Computed values

NaLi4F5 [R-3m] by HSE -> enthalpy of formation -2.98 eV atom⁻¹
Li3TaS4 [P-43m] by HSE -> computed Eg^dir 4.49 eV
HfRu2Si2 [I4/mmm] by r²SCAN -> net magnetic moment μ 0.00 Bohr magnetons per atom
HfNiBe4 [P-6m2] by r²SCAN -> ρ 7.09 g/cm³, signed distance to the hull of all other phases (positive above) 6 meV atom⁻¹, atomisation energy per atom 4.71 eV atom⁻¹, DOS(EF) 0.31 per eV per atom
BaAu [Pnma] by GGA-PBE -> enthalpy of formation -0.75 eV atom⁻¹
LaIrSi2 [Cmcm] by GGA-PBE -> average volume per atom 19.6 Å^3/atom
Sn2VWO6 [P1] by r2SCAN+rVV10 -> computed Eg^dir 0.80 eV
marcasite-type FeP2 [Pnnm] by r²SCAN -> ρ 5.19 g/cm³, signed distance to the hull of all other phases (positive above) -37 meV atom⁻¹, atomisation energy per atom 4.25 eV atom⁻¹; vs expt.: density 5.07 g/cm³ (X-ray)
LiAlS2 [R-3m] by HSE -> computed Eg^dir 4.06 eV
UNi4C2 [P21/c] by r²SCAN -> enthalpy of formation 0.03 eV atom⁻¹
BaRhSn [P4/nmm] by r²SCAN -> enthalpy of formation -0.64 eV atom⁻¹
LiPdSe [P4/nmm] by the learned potential PET-MAD, at its own relaxed structure and not DFT's -> MLIP-relaxed volume 17.05 Å^3/atom, E_form (relaxed and evaluated with an ML potential) -0.716 eV atom⁻¹, MLIP hull distance at the MLIP-optimized geometry 143 meV atom⁻¹
La2MnGaO6 [P21/c] by r2SCAN+rVV10 -> ρ 6.94 g/cm³, signed distance to the hull of all other phases (positive above) 23 meV atom⁻¹, atomisation energy per atom 6.24 eV atom⁻¹
LiLaPtSn [F-43m] by GGA-PBE -> ρ 9.00 g/cm³, atomisation energy per atom 4.47 eV atom⁻¹
Fr2Ac3SbPo4 [R-3m] by the RPA on the volume (on PBEsol's orbitals) -> equilibrium volume V0 within the random phase approximation (RPA) 45.97 Å^3/atom
Ba2VSi2O7Br [P4bm] by HSE -> computed energy band gap 3.55 eV